formula	symmetry	case	functional	remark	result
Zr2AlSi2	-	(100) film, about 8 Å thick (on the ordered crystal's own axes), with Sn for the outermost Al	MS-PBEl	-	average DOS within approximately ±0.2 eV of the Fermi level 0.403 states/eV per atom
CoBaSi	P4/nmm, no. 129	neutral Ba interstitial, 24 atoms/cell	r2SCAN meta-GGA	-	average DOS within approximately ±0.4 eV of the Fermi level 0.583 states/eV per atom; spin polarisation of the electronic states near the Fermi level -4.44 %; maximum spin magnetic moment on a single atom 0.388 μB
Zr₂Hf₃CN₄(110)	I4mm, no. 107	9.1 Å slab	HSE06 hybrid DFT	-	average DOS within approximately ±0.2 eV of the Fermi level 0.228 states/eV per atom
InAu2SnBi	C2/m	-	MACE-MPA-0 (machine-learned potential)	without LO-TO splitting	ω_max(Γ) 139 cm^-1
Nb₄Ti₃Ta₂	Fmmm, no. 69	-	r2SCAN meta-GGA	-	mean interatomic distance between titanium and its 8 nearest neighbouring atoms 2.870 Å
Sc4O	Cmce	-	DFT (PBEsol)	-	E_form -1.21 eV atom⁻¹
NiMnYGe₂(100)	I4̄m2, no. 119	4.0 Å slab	r2SCAN meta-GGA	-	magnetic moment per atom 0.83 μB/atom
Mo2Sb3	C2/m	(100) surface, 17.8 Å film	r2SCAN meta-GGA	-	E_surf 0.60 J m⁻²